{"formula": "reduced-density amorphous InGaZnO4 (ρ = 5.24 g cm⁻³)", "case": "Zn atom (bonded to 3 O; to 4 O without the defect; 2.59 Å from the defect) at an O vacancy holding two H (charge +2; as one H on metal and a hydroxyl; the missing O was bonded to 2 Ga and 1 Zn; nearest metals Ga at 1.9 Å, Ga at 1.9 Å, Zn at 2.6 Å, In at 3.6 Å and Ga at 3.8 Å)", "xc": "r2SCAN", "remark": "such values missed their lab check; a learned potential made the glass", "⁶⁷Zn quadrupole coupling C_Q (eQV_zz/h) [MHz]": 53.2, "electric field gradient asymmetry parameter": 0.28}